We ran PBEsol on GeSi2O6 [No. 21] (at the lattice parameters of SnSi2O6) and found that its electron effective mass is 0.50 m_e.

We ran optB86b-vdW on NaCl-type SnP and found that its bulk modulus is 78 GPa.

We ran PBEsol on GaBNAs [No. 156] and found that its ρ_calc is 5.535 g cm⁻³, its mean nearest-neighbor separation is 1.800 Å, its unit cell dimension a is 3.272 Å, its unit-cell parameter c is 5.483 Å and its mean As-site bond distance (CN = 3) is 2.057 Å.

We ran PBEsol on LuOs2Si2 [No. 139] (-1.5% (100) biaxial strain) and found that its electronic density of states near the Fermi level (within about 0.2 eV) is 0.568 states/eV per atom, its strain energy per atom is 7.722 meV per atom and its half-trace of the in-plane stress tensor (compression negative) is -5.185 GPa.

Measurements on Pd (Fm-3m) at ambient pressure find a plasma energy of 5.67 eV (from infrared Drude fit, optical). We ran PBEsol on Pd (at a pressure of 10 GPa) and found that its electronic density of states near the Fermi level (within about 0.2 eV) is 2.134 states/eV per atom, its mean magnitude of the group velocity on the Fermi surface is 2.974 10⁵ m/s, its direction-averaged Drude plasma frequency is 7.477 eV and its product of resistivity and electron mean free path, averaged over directions is 4.073 10⁻¹⁶ Ω m².

When In8GeSiO16 [P-1] (at 6 GPa) is calculated with PBEsol, the atomic volume is 12.3 Å³/atom.

When ScGaO3 [No. 62] is calculated with r2SCAN (remark: doubtful), the orientationally averaged effective hole mass (harmonic average) is 1.436 m_e.

We ran PBEsol on Pb2CGe [No. 160] and found that its electronic density of states near the Fermi level (within about 0.2 eV) is 0.392 states/eV per atom and its mean magnitude of the group velocity on the Fermi surface is 8.852 10⁵ m/s.